Relaxed structures from a DFT study of these cases:
- a Ga vacancy with added 3 H near the interface of Al2O3 on GaN(0001)
- a Ga vacancy near the interface of Al2O3 on GaN(0001)

They can include metastable forms and reference structures, such as a clean host or a free molecule. Learned potentials proposed many of the starting structures, and made any amorphous part.

A periodic cell (Al52Ga74H7N75O79), relaxed in r2SCAN:
287
Lattice="11.4785 0 0 -0.4415 11.47 0 -0.3313 -0.3754 23.6772" pbc="T T T"
N 7.863 5.5 0.035
N 0.794 10.09 0.031
N 8.742 2.46 0.105
N 2.526 4.009 0.077
N 10.954 4.788 0.127
N 6.964 8.556 0.146
N 6.541 0.176 0.224
N 0.337 1.691 0.185
N 4.749 6.267 0.162
N 1.685 7.065 0.246
N 3.907 9.368 0.187
N 10.047 7.834 0.287
N 9.156 10.89 0.282
Ga 5.162 1.487 0.671
Ga 2.159 2.198 0.7
Ga 7.357 3.74 0.674
Ga 2.546 10.63 0.742
Ga 8.301 0.736 0.847
Ga 10.475 3.01 0.769
Ga 4.313 4.472 0.75
Ga 1.226 5.247 0.801
Ga 9.576 6.007 0.805
Ga 6.555 6.753 0.77
Ga 3.483 7.575 0.815
Ga 0.344 8.36 0.83
Ga 5.672 9.832 0.822
Ga 10.968 11.341 0.794
Ga 8.685 9.084 0.884
N 5.189 1.45 2.658
N 2.114 2.211 2.666
N 10.503 2.979 2.716
N 7.397 3.735 2.67
N 4.309 4.497 2.709
N 1.23 5.271 2.738
N 6.531 6.793 2.726
N 3.439 7.568 2.748
N 2.543 10.63 2.703
N 10.956 11.382 2.734
N 8.289 0.7 2.771
N 9.613 6.021 2.751
N 0.356 8.337 2.762
N 8.725 9.096 2.803
N 5.653 9.862 2.755
Ga 3.435 0.947 3.336
Ga 5.641 3.224 3.332
Ga 6.51 0.192 3.364
Ga 0.356 1.707 3.354
Ga 8.729 2.492 3.369
Ga 2.55 3.985 3.36
Ga 10.945 4.756 3.384
Ga 7.84 5.505 3.358
Ga 4.764 6.28 3.358
Ga 1.676 7.051 3.391
Ga 10.062 7.809 3.388
Ga 6.957 8.574 3.402
Ga 3.873 9.363 3.364
Ga 0.798 10.119 3.397
Ga 9.18 10.891 3.39
N 6.521 0.189 5.312
N 3.428 0.953 5.292
N 0.351 1.707 5.308
N 8.743 2.478 5.324
N 5.644 3.235 5.29
N 2.541 3.995 5.315
N 10.946 4.756 5.333
N 7.848 5.523 5.307
N 4.76 6.298 5.308
N 1.667 7.05 5.333
N 10.065 7.813 5.336
N 6.967 8.593 5.341
N 3.873 9.363 5.31
N 0.789 10.115 5.339
N 9.184 10.889 5.334
Ga 5.191 1.458 5.943
Ga 4.314 4.51 5.93
Ga 11.39 -0.07 5.971
Ga 8.291 0.688 5.959
Ga 2.107 2.215 5.972
Ga 10.512 2.974 5.978
Ga 7.407 3.745 5.95
Ga 1.226 5.273 5.994
Ga 9.612 6.025 5.957
Ga 6.53 6.801 5.951
Ga 3.431 7.576 5.955
Ga 0.352 8.325 5.983
Ga 8.746 9.1 5.963
Ga 5.637 9.876 5.956
Ga 2.558 10.642 5.952
N -0.078 -0.073 7.921
N 8.299 0.675 7.912
N 5.185 1.463 7.888
N 2.099 2.217 7.933
N 10.52 2.963 7.94
N 7.414 3.746 7.899
N 4.309 4.524 7.874
N 9.606 6.02 7.904
N 6.543 6.821 7.895
N 3.425 7.589 7.893
N 0.35 8.329 7.935
N 8.765 9.1 7.911
N 5.639 9.891 7.903
N 2.557 10.65 7.893
N 1.213 5.277 7.952
Ga 8.739 2.46 8.535
Ga 5.632 3.248 8.501
Ga 4.762 6.318 8.495
Ga 10.067 7.792 8.536
Ga 6.982 8.623 8.512
Ga 3.868 9.37 8.533
Ga 0.806 10.116 8.53
Ga 6.516 0.211 8.552
Ga 3.433 0.951 8.568
Ga 0.352 1.681 8.621
Ga 2.561 4.003 8.556
Ga 10.914 4.761 8.583
Ga 7.843 5.533 8.553
Ga 1.677 7.073 8.639
Ga 9.202 10.884 8.567
N 5.629 3.266 10.427
N 4.793 6.337 10.416
N 7.003 8.672 10.449
N 6.496 0.256 10.503
N 3.421 0.961 10.524
N 8.742 2.455 10.474
N 2.587 3.992 10.519
N 7.807 5.526 10.519
N 9.968 7.708 10.488
N 3.869 9.384 10.476
N 0.869 10.168 10.477
N 9.233 10.884 10.521
N 0.349 1.635 10.623
N 10.883 4.746 10.563
N 1.704 7.053 10.556
H 10.917 7.871 10.831
H 0.78 9.19 10.768
Ga 7.386 3.716 11.043
Ga 1.228 5.3 11.029
Ga 10.481 2.931 11.128
Ga 4.369 4.575 11.056
Ga 6.512 6.874 11.065
Ga 3.443 7.585 11.076
Ga 8.776 9.122 11.102
Ga 5.642 9.923 11.052
Ga 8.289 0.674 11.169
Ga 5.159 1.539 11.165
Ga 2.126 2.233 11.188
Ga 2.603 10.66 11.186
Ga 9.521 5.972 11.276
Ga -0.505 11.272 11.296
H 8.34 0.607 12.703
O 6.604 7.385 12.834
O 4.791 1.931 12.948
O 7.311 3.36 12.871
O 4.783 4.773 12.909
O 1.086 4.976 12.867
O 3.878 7.511 12.893
O 9.117 8.944 12.926
O 5.357 9.994 12.876
O 1.834 2.397 13.043
O 10.379 2.966 13.075
O 9.057 6.125 13.142
H 1.071 8.29 13.106
O -0.208 10.659 13.077
O 2.569 10.828 13.084
O 0.318 7.814 13.488
Al 5.603 3.307 13.739
Al 8.16 7.668 13.667
Al 0.5 3.504 13.778
Al 5.307 8.377 13.798
Al 8.715 2.888 13.877
Al 4.058 6.062 13.908
Al 4.181 10.879 13.926
Al 0.872 6.222 14.074
Al 10.545 9.241 14.119
Al 1.137 11.192 14.3
Al 2.855 2.407 14.518
O 8.624 1.324 14.755
O 2.487 6.129 14.795
O -0.328 5.155 14.861
Al 9.324 5.715 14.927
O 6.975 8.622 14.855
O 5.508 0.465 15.02
O 4.124 3.594 14.998
O 4.254 9.411 14.967
O 0.368 0.834 15.11
O 5.102 6.858 15.055
O 9.631 7.619 15.113
O 3.01 0.757 15.228
O 6.629 2.971 15.232
O 8.948 3.997 15.185
O 9.428 10.256 15.232
O 0.721 9.722 15.275
Al 10.115 0.518 15.371
O 1.37 3.142 15.358
Al 6.997 1.174 15.597
O 7.528 5.932 15.667
Al 7.945 9.641 15.958
Al 6.505 7.316 16.126
Al 7.449 4.207 16.296
Al 4.474 0.837 16.505
Al 2.442 6.481 16.531
Al 0.622 1.964 16.623
O 7.236 11.094 16.565
Al 4.345 3.954 16.728
Al -0.177 5.036 16.657
Al 4.068 9.154 16.657
O 0.755 6.461 16.844
O 2.577 8.215 16.841
O 10.321 1.418 16.856
Al 0.988 9.14 16.902
O 9.724 5.821 16.972
Al 9.617 7.607 17.025
O 7.966 8.272 17.094
O 6.128 1.438 17.215
O 3.803 2.367 17.29
O 5.322 8.048 17.348
O 5.919 4.518 17.377
O 3.239 5.204 17.439
O 10.781 8.887 17.438
O -0.022 3.526 17.516
O 3.962 10.746 17.458
O 8.503 3.811 17.778
Al 9.562 2.452 18.034
Al 7.134 0.373 18.087
O 1.494 1.365 18.094
O 1.562 9.859 18.491
Al 9.054 5.355 18.701
O 8.485 1.187 18.766
Al 3.317 2.326 18.987
O 9.694 7.227 19.009
Al 5.07 7.676 19.066
Al 10.263 9.291 19.123
Al 1.523 -0.019 19.211
Al 5.891 4.64 19.206
O 8.672 10.118 19.344
O 5.894 10.793 19.253
O -0.636 11.008 19.318
Al 0.305 3.46 19.396
O 2.129 3.665 19.353
O 10.711 4.96 19.433
Al 2.927 5.313 19.379
O 4.647 6.012 19.432
O 1.669 6.638 19.444
O 3.742 8.807 19.423
Al 4.078 10.649 19.359
O 10.56 2.187 19.515
O 3.39 0.608 19.6
Al 9.854 0.491 19.68
O 4.809 3.273 19.676
O 7.534 5.209 19.708
Al 1.941 8.441 19.656
Al -0.199 6.663 19.82
O 6.498 8.093 19.935
Al 7.105 9.688 19.864
O 0.114 8.496 20.083
O 1.577 -0.277 21.14
O 6.731 2.085 21.34
O 0.531 3.625 21.314
O 3.039 5.137 21.3
O 3.971 10.621 21.322
O 9.316 0.624 21.412
O 3.401 2.288 21.548
O 5.804 4.772 21.53
O 2.038 8.647 21.473
Al 5.241 2.94 21.566
O 8.962 3.857 21.578
O 10.779 6.312 21.556
O 7.236 9.76 21.633
Al 3.162 0.459 21.679
Al 7.602 5.132 21.656
O 8.02 6.921 21.724
O 4.828 7.644 21.741
O 10.02 9.261 21.733
Al 0.473 9.593 21.765
Al 8.346 2.131 21.896
Al 2.231 3.643 21.869
Al 10.604 4.516 21.929
Al 6.63 8.069 21.888
Al 4.476 5.898 21.979
Al 3.663 9.004 22.012
Al 9.627 7.525 22.141
Al 8.759 10.476 22.144
H -0.015 1.295 22.841
H 6.245 -0.227 22.88
H 1.352 6.716 22.903
N 3.093 0.515 23.649
N 5.261 2.869 23.645

A periodic cell (Al52Ga74H7N75O79), relaxed in r2SCAN:
287
Lattice="11.4785 0 0 -0.4415 11.47 0 -0.3313 -0.3754 23.6772" pbc="T T T"
N 7.863 5.499 0.035
N 0.795 10.089 0.031
N 8.742 2.459 0.105
N 2.526 4.008 0.076
N 10.955 4.787 0.129
N 6.965 8.556 0.146
N 6.541 0.176 0.224
N 0.338 1.69 0.184
N 4.75 6.266 0.163
N 1.686 7.064 0.247
N 3.907 9.367 0.187
N 10.047 7.834 0.288
N 9.156 10.89 0.281
Ga 5.162 1.486 0.672
Ga 2.16 2.197 0.7
Ga 7.357 3.74 0.674
Ga 4.314 4.47 0.749
Ga 2.546 10.63 0.741
Ga 8.301 0.735 0.847
Ga 10.476 3.009 0.769
Ga 1.227 5.245 0.802
Ga 9.576 6.007 0.805
Ga 6.557 6.753 0.77
Ga 3.484 7.574 0.816
Ga 0.344 8.359 0.83
Ga 5.672 9.832 0.822
Ga 10.968 11.34 0.793
Ga 8.686 9.085 0.884
N 5.189 1.448 2.658
N 2.115 2.207 2.666
N 10.504 2.976 2.717
N 7.399 3.733 2.671
N 4.31 4.494 2.708
N 1.231 5.268 2.741
N 6.533 6.791 2.726
N 2.543 10.628 2.701
N 10.957 11.38 2.732
N 8.29 0.698 2.771
N 9.614 6.019 2.751
N 3.441 7.566 2.75
N 0.357 8.334 2.762
N 8.726 9.095 2.803
N 5.653 9.861 2.755
Ga 3.435 0.943 3.338
Ga 5.643 3.22 3.332
Ga 6.511 0.191 3.364
Ga 0.357 1.703 3.356
Ga 8.73 2.489 3.369
Ga 2.552 3.98 3.359
Ga 10.945 4.753 3.384
Ga 7.842 5.503 3.359
Ga 4.766 6.276 3.355
Ga 1.676 7.049 3.391
Ga 10.062 7.808 3.388
Ga 6.958 8.573 3.401
Ga 3.873 9.363 3.364
Ga 0.799 10.118 3.396
Ga 9.181 10.89 3.391
N 6.521 0.187 5.311
N 3.428 0.944 5.293
N 0.352 1.7 5.31
N 8.744 2.475 5.324
N 5.646 3.229 5.291
N 2.544 3.986 5.315
N 10.947 4.752 5.334
N 7.852 5.52 5.308
N 4.765 6.291 5.307
N 1.669 7.046 5.337
N 10.065 7.812 5.335
N 6.967 8.591 5.34
N 3.873 9.361 5.31
N 0.788 10.112 5.334
N 9.185 10.888 5.333
Ga 5.188 1.451 5.946
Ga 4.317 4.502 5.927
Ga 6.536 6.799 5.947
Ga 3.441 7.574 5.94
Ga 11.393 -0.078 5.984
Ga 8.292 0.685 5.96
Ga 2.107 2.204 5.975
Ga 10.514 2.966 5.979
Ga 7.409 3.741 5.951
Ga 1.229 5.262 5.981
Ga 9.615 6.025 5.959
Ga 0.35 8.33 5.981
Ga 8.746 9.1 5.963
Ga 5.637 9.876 5.956
Ga 2.55 10.635 5.964
N -0.08 -0.086 7.924
N 8.295 0.676 7.912
N 5.179 1.457 7.89
N 2.1 2.205 7.935
N 10.523 2.961 7.939
N 7.416 3.745 7.9
N 4.314 4.516 7.872
N 9.612 6.023 7.908
N 6.549 6.819 7.892
N 3.441 7.58 7.886
N 0.353 8.319 7.931
N 8.762 9.101 7.909
N 5.638 9.89 7.902
N 2.548 10.637 7.897
N 1.222 5.263 7.951
Ga 8.742 2.458 8.535
Ga 5.636 3.236 8.502
Ga 2.57 3.983 8.547
Ga 4.777 6.306 8.482
Ga 1.687 7.064 8.531
Ga 10.068 7.801 8.539
Ga 6.98 8.626 8.51
Ga 3.865 9.376 8.531
Ga 6.515 0.212 8.555
Ga 3.426 0.93 8.583
Ga 0.35 1.665 8.63
Ga 10.912 4.755 8.576
Ga 7.849 5.531 8.552
Ga 0.801 10.106 8.631
Ga 9.203 10.887 8.572
N 5.633 3.261 10.43
N 4.803 6.322 10.407
N 6.978 8.676 10.447
N 6.494 0.266 10.508
N 3.419 0.944 10.536
N 8.74 2.464 10.473
N 2.593 3.997 10.515
N 7.822 5.534 10.519
N 1.781 6.998 10.518
N 9.955 7.739 10.491
N 3.864 9.39 10.473
N 0.828 10.069 10.512
N 9.219 10.895 10.522
N 0.34 1.645 10.619
N 10.881 4.755 10.561
H 1.164 7.761 10.813
H 10.837 8.111 10.85
Ga 7.391 3.721 11.045
Ga 1.213 5.225 11.04
Ga 10.479 2.922 11.131
Ga 4.379 4.562 11.061
Ga 6.529 6.874 11.065
Ga 3.548 7.607 11.079
Ga 8.741 9.145 11.098
Ga 5.628 9.942 11.052
Ga 8.293 0.681 11.17
Ga 5.142 1.532 11.174
Ga 2.118 2.208 11.182
Ga 2.495 10.611 11.176
Ga 9.536 5.999 11.28
Ga -0.464 11.205 11.266
H 8.322 0.632 12.706
O 6.611 7.383 12.836
O 7.313 3.37 12.873
O 4.796 4.786 12.903
O 1.086 5.008 12.874
O 3.879 7.506 12.898
O 9.116 8.949 12.92
O 5.353 9.987 12.877
O 4.769 1.962 12.955
O 1.834 2.426 13.035
O 10.38 2.982 13.076
O 9.068 6.131 13.142
O -0.233 10.697 13.111
O 2.558 10.824 13.095
H 1.148 8.385 13.313
O 0.363 7.843 13.494
Al 5.61 3.321 13.741
Al 8.168 7.673 13.671
Al 0.5 3.518 13.785
Al 5.319 8.378 13.807
Al 8.718 2.89 13.877
Al 4.066 6.055 13.918
Al 4.17 10.869 13.923
Al 0.874 6.242 14.102
Al 10.541 9.273 14.104
Al 1.134 11.206 14.302
Al 2.872 2.422 14.499
O 8.628 1.327 14.759
O 2.497 6.138 14.8
O -0.328 5.152 14.858
Al 9.323 5.716 14.929
O 6.979 8.625 14.856
O 5.508 0.462 15.009
O 4.127 3.627 14.995
O 4.255 9.405 14.97
O 0.379 0.847 15.132
O 5.111 6.861 15.056
O 9.626 7.62 15.11
O 3.016 0.778 15.226
O 6.628 2.972 15.233
O 8.946 3.999 15.186
O 9.431 10.263 15.242
O 0.734 9.732 15.281
Al 10.125 0.527 15.373
O 1.383 3.156 15.354
Al 6.996 1.171 15.59
O 7.529 5.934 15.67
Al 7.947 9.645 15.961
Al 6.511 7.32 16.132
Al 7.447 4.208 16.297
Al 4.471 0.843 16.496
Al 2.448 6.49 16.536
Al 0.633 1.979 16.626
O 7.229 11.094 16.565
Al 4.344 3.963 16.73
Al -0.171 5.043 16.656
Al 4.071 9.159 16.662
O 0.753 6.479 16.807
O 10.323 1.436 16.857
O 2.582 8.221 16.852
Al 0.991 9.146 16.905
O 9.729 5.825 16.973
Al 9.62 7.611 17.021
O 7.969 8.275 17.095
O 6.125 1.441 17.207
O 3.804 2.374 17.286
O 5.325 8.051 17.35
O 5.919 4.523 17.379
O 3.236 5.21 17.444
O 10.784 8.89 17.44
O 0 3.54 17.518
O 3.962 10.754 17.456
O 8.502 3.817 17.779
Al 9.549 2.451 18.038
Al 7.126 0.375 18.083
O 1.5 1.379 18.107
O 1.563 9.865 18.495
Al 9.054 5.36 18.702
O 8.479 1.185 18.766
Al 3.308 2.326 18.98
O 9.695 7.231 19.01
Al 5.071 7.679 19.069
Al 10.263 9.294 19.123
Al 1.523 -0.014 19.216
Al 5.889 4.642 19.209
O 8.673 10.121 19.346
O 5.892 10.795 19.253
O -0.636 11.013 19.316
Al 0.305 3.463 19.395
O 2.13 3.67 19.361
O 10.711 4.965 19.434
Al 2.926 5.316 19.383
O 4.647 6.015 19.434
O 1.665 6.641 19.435
O 3.743 8.81 19.423
Al 4.077 10.653 19.359
O 10.554 2.193 19.512
O 3.391 0.611 19.603
Al 9.853 0.493 19.679
O 4.805 3.275 19.675
O 7.533 5.211 19.709
Al 1.941 8.445 19.655
Al -0.201 6.667 19.823
O 6.5 8.096 19.936
Al 7.105 9.692 19.865
O 0.115 8.5 20.084
O 1.576 -0.276 21.141
O 6.731 2.088 21.339
O 0.529 3.625 21.314
O 3.036 5.143 21.302
O 3.97 10.622 21.322
O 9.317 0.626 21.412
O 5.804 4.773 21.53
O 2.039 8.647 21.472
O 3.402 2.29 21.552
Al 5.24 2.94 21.564
O 8.962 3.858 21.579
O 10.779 6.313 21.558
O 7.236 9.762 21.634
Al 3.162 0.461 21.68
Al 7.601 5.133 21.656
O 8.02 6.922 21.724
O 4.829 7.646 21.741
O 10.02 9.262 21.733
Al 0.474 9.593 21.766
Al 8.346 2.133 21.896
Al 2.231 3.645 21.867
Al 10.604 4.517 21.931
Al 6.631 8.071 21.888
Al 4.476 5.9 21.979
Al 3.663 9.005 22.013
Al 9.627 7.526 22.142
Al 8.76 10.477 22.144
H -0.015 1.295 22.84
H 6.246 -0.227 22.88
H 1.353 6.714 22.904
N 3.094 0.514 23.649
N 5.262 2.868 23.645

A periodic cell (Al52Ga74H7N75O79, charge +1, net moment 1 μB), relaxed in r2SCAN:
287
Lattice="11.4785 0 0 -0.4415 11.47 0 -0.3313 -0.3754 23.6772" pbc="T T T"
N 7.858 5.498 0.038
N 0.791 10.087 0.032
N 8.74 2.458 0.108
N 2.525 4.012 0.072
N 10.95 4.787 0.127
N 6.959 8.555 0.148
N 6.537 0.175 0.224
N 0.334 1.69 0.185
N 4.743 6.267 0.163
N 3.9 9.366 0.186
N 1.68 7.065 0.252
N 10.041 7.834 0.3
N 9.152 10.888 0.288
Ga 5.158 1.486 0.667
Ga 2.156 2.2 0.693
Ga 7.355 3.739 0.673
Ga 4.309 4.472 0.749
Ga 2.542 10.631 0.739
Ga 8.297 0.735 0.847
Ga 10.473 3.01 0.767
Ga 1.222 5.246 0.799
Ga 9.572 6.004 0.806
Ga 6.551 6.751 0.769
Ga 3.477 7.574 0.817
Ga 0.34 8.359 0.834
Ga 5.667 9.832 0.818
Ga 10.965 11.34 0.792
Ga 8.679 9.084 0.888
N 5.186 1.45 2.656
N 2.112 2.212 2.663
N 10.502 2.98 2.718
N 7.396 3.736 2.672
N 4.307 4.497 2.71
N 1.228 5.271 2.742
N 6.53 6.792 2.728
N 2.541 10.631 2.704
N 10.955 11.383 2.735
N 8.287 0.701 2.773
N 9.612 6.021 2.755
N 3.437 7.568 2.754
N 0.355 8.337 2.77
N 8.723 9.095 2.809
N 5.65 9.863 2.755
Ga 3.433 0.948 3.329
Ga 0.356 1.708 3.349
Ga 5.641 3.223 3.327
Ga 6.508 0.193 3.358
Ga 8.728 2.492 3.365
Ga 2.55 3.984 3.355
Ga 10.943 4.756 3.382
Ga 7.84 5.505 3.356
Ga 4.764 6.278 3.354
Ga 1.674 7.05 3.39
Ga 10.059 7.809 3.387
Ga 6.954 8.574 3.398
Ga 3.872 9.364 3.358
Ga 0.796 10.12 3.393
Ga 9.178 10.892 3.385
N 6.52 0.191 5.31
N 3.426 0.953 5.29
N 0.351 1.71 5.309
N 8.745 2.48 5.324
N 5.645 3.235 5.29
N 2.542 3.994 5.316
N 10.947 4.758 5.338
N 7.852 5.525 5.309
N 4.763 6.297 5.311
N 1.669 7.051 5.344
N 10.066 7.815 5.343
N 6.968 8.594 5.342
N 3.874 9.363 5.311
N 0.787 10.117 5.343
N 9.183 10.891 5.332
Ga 8.291 0.691 5.949
Ga 5.19 1.458 5.935
Ga 7.409 3.746 5.942
Ga 4.315 4.508 5.924
Ga 6.536 6.802 5.943
Ga 3.441 7.577 5.941
Ga 5.639 9.879 5.947
Ga 2.559 10.644 5.942
Ga 11.386 -0.065 5.962
Ga 2.107 2.214 5.968
Ga 10.512 2.975 5.975
Ga 1.228 5.266 5.981
Ga 9.614 6.027 5.958
Ga 0.349 8.33 5.972
Ga 8.745 9.104 5.958
N -0.083 -0.068 7.916
N 8.3 0.679 7.906
N 5.182 1.461 7.883
N 2.099 2.219 7.937
N 10.524 2.972 7.943
N 7.417 3.75 7.893
N 4.311 4.522 7.874
N 9.616 6.027 7.914
N 6.552 6.823 7.892
N 3.439 7.586 7.897
N 8.767 9.105 7.912
N 5.64 9.891 7.898
N 2.557 10.649 7.889
N 1.222 5.275 7.959
N 0.355 8.328 7.951
Ga 6.519 0.214 8.536
Ga 8.739 2.464 8.525
Ga 5.638 3.243 8.488
Ga 7.849 5.531 8.549
Ga 4.782 6.308 8.479
Ga 1.692 7.063 8.545
Ga 10.06 7.8 8.541
Ga 6.982 8.627 8.503
Ga 3.872 9.38 8.521
Ga 0.801 10.122 8.514
Ga 3.43 0.951 8.564
Ga 0.351 1.685 8.618
Ga 2.568 3.997 8.557
Ga 10.918 4.764 8.588
Ga 9.199 10.892 8.563
N 5.634 3.26 10.414
N 4.811 6.323 10.407
N 6.987 8.677 10.442
N 0.881 10.325 10.438
N 6.499 0.26 10.486
N 3.413 0.962 10.525
N 8.738 2.464 10.463
N 2.592 4.008 10.533
N 7.82 5.528 10.517
N 1.788 7.002 10.54
N 9.954 7.732 10.499
N 3.868 9.397 10.472
N 9.223 10.893 10.522
N 0.346 1.657 10.622
N 10.894 4.761 10.578
H 1.142 7.697 10.909
H 10.834 8.04 10.906
Ga 7.386 3.718 11.045
Ga 10.464 2.936 11.132
Ga 4.39 4.559 11.058
Ga 1.22 5.23 11.112
Ga 6.538 6.874 11.069
Ga 3.566 7.608 11.082
Ga 8.742 9.143 11.108
Ga 5.65 9.942 11.05
Ga 8.282 0.689 11.163
Ga 5.169 1.533 11.153
Ga 2.124 2.232 11.206
Ga 2.605 10.657 11.216
Ga -0.093 -0.168 11.319
Ga 9.526 5.981 11.293
H 8.332 0.612 12.697
O 6.641 7.408 12.831
O 4.815 1.89 12.932
O 7.302 3.338 12.865
O 4.829 4.755 12.897
O 1.076 5.05 12.936
O 3.943 7.533 12.88
O 9.156 8.947 12.921
O 5.376 10.015 12.874
O 1.813 2.437 13.052
O 10.355 2.951 13.061
O 9.045 6.119 13.139
O -0.197 10.679 13.08
O 2.576 10.831 13.098
H 1.219 8.35 13.516
O 0.404 7.825 13.578
Al 5.599 3.269 13.742
Al 8.195 7.681 13.679
Al 0.449 3.551 13.792
Al 5.355 8.405 13.811
Al 8.697 2.866 13.875
Al 4.147 6.07 13.875
Al 4.196 10.894 13.924
Al 10.572 9.257 14.12
Al 0.884 6.225 14.305
Al 1.142 11.236 14.314
Al 2.807 2.441 14.547
O 2.618 6.104 14.743
O 8.607 1.302 14.75
O -0.408 5.029 14.803
Al 9.298 5.679 14.917
O 7.003 8.641 14.856
O 5.491 0.47 15.04
O 4.122 3.571 14.995
O 5.16 6.876 15.041
O 4.269 9.416 14.966
O 0.356 0.858 15.116
O 9.622 7.594 15.103
O 2.985 0.787 15.233
O 6.609 2.956 15.239
O 8.894 3.974 15.186
O 0.745 9.759 15.278
O 9.453 10.258 15.251
Al 10.108 0.532 15.38
O 1.341 3.176 15.374
Al 6.986 1.168 15.612
O 7.549 5.932 15.721
Al 7.96 9.657 15.97
Al 6.532 7.332 16.141
Al 7.425 4.194 16.309
O 0.796 6.444 16.371
Al 4.456 0.848 16.517
Al 2.532 6.492 16.461
Al 0.61 1.977 16.643
Al -0.152 4.99 16.589
O 7.233 11.099 16.575
Al 4.332 3.944 16.727
Al 4.078 9.165 16.659
O 10.299 1.467 16.847
O 2.582 8.214 16.841
Al 1.01 9.172 16.899
O 9.799 5.814 16.988
Al 9.62 7.591 17.006
O 7.983 8.282 17.096
O 6.116 1.438 17.23
O 3.785 2.369 17.31
O 5.327 8.051 17.346
O 5.901 4.51 17.38
O 3.213 5.2 17.426
O 10.823 8.828 17.434
O 0.024 3.555 17.544
O 3.949 10.751 17.459
O 8.499 3.822 17.782
Al 7.116 0.367 18.1
O 1.47 1.35 18.09
Al 9.524 2.445 18.059
O 1.564 9.863 18.492
Al 9.057 5.353 18.709
O 8.471 1.175 18.78
Al 3.341 2.335 19.024
O 9.682 7.225 19.013
Al 5.065 7.674 19.068
Al 10.256 9.274 19.112
Al 1.513 -0.018 19.213
Al 5.885 4.644 19.212
O 1.615 6.635 19.341
O 8.667 10.106 19.332
O 5.882 10.777 19.255
O -0.645 10.993 19.299
Al 0.301 3.458 19.409
O 2.133 3.662 19.37
Al 2.905 5.32 19.364
O 4.629 6.009 19.415
O 3.73 8.797 19.413
Al 4.065 10.642 19.365
O 10.552 2.182 19.512
O 10.694 4.954 19.475
O 3.382 0.608 19.603
Al 1.926 8.438 19.643
Al 9.852 0.477 19.683
O 4.823 3.268 19.686
O 7.528 5.211 19.709
Al -0.228 6.665 19.845
O 6.495 8.084 19.934
Al 7.102 9.679 19.865
O 0.105 8.495 20.086
O 1.567 -0.285 21.136
O 6.73 2.078 21.347
O 0.524 3.617 21.319
O 3.012 5.167 21.289
O 3.954 10.611 21.318
O 9.317 0.617 21.414
O 3.398 2.293 21.54
O 5.793 4.777 21.53
O 2.03 8.623 21.462
Al 5.245 2.938 21.575
O 8.954 3.855 21.581
O 10.778 6.32 21.576
O 7.234 9.755 21.632
Al 3.153 0.458 21.677
Al 7.595 5.131 21.658
O 8.016 6.919 21.728
O 4.822 7.643 21.737
O 10.015 9.258 21.74
Al 0.466 9.584 21.764
Al 8.346 2.127 21.899
Al 2.227 3.652 21.86
Al 10.597 4.516 21.925
Al 6.625 8.066 21.89
Al 4.463 5.901 21.979
Al 3.651 8.996 22.012
Al 9.618 7.527 22.156
Al 8.755 10.472 22.15
H -0.02 1.295 22.841
H 6.244 -0.227 22.88
H 1.346 6.718 22.909
N 3.089 0.515 23.645
N 5.258 2.868 23.646
